Calculated properties

| Formula | Symmetry | Case | Method | Remark | Result |
|---|---|---|---|---|---|
| HfSeTe | - | sheet | PBEsol | doubtful | work function 4.78 eV |
| cubic hafnium disulfide | Fm-3m, cubic | - | optB88-vdW | - | atomic volume 20.1 Å3/atom |
| monoclinic Y2ScIn3N6 | C2, monoclinic | +0.8% uniaxial strain along [001] | r2SCAN | - | d_max from N to its first coordination shell 2.473 angstrom; mean ε_trans -0.179 % |
| BaCaTiSnO6 | I-4 | on the lattice of SrCaTiSnO6 | revPBE | - | effective mass of electrons 0.73 m_e |